At the PBEsol on r2SCAN geometries level, the double Shockley stacking fault (6,2) on (0001) in SiC (space group P63mc) (4H polytype, Zhdanov numbers counted towards the Si face, with 2×10²⁰ free electrons per cm³) (remark: not checked against measurements) shows a planar fault energy of -49.3 mJ/m².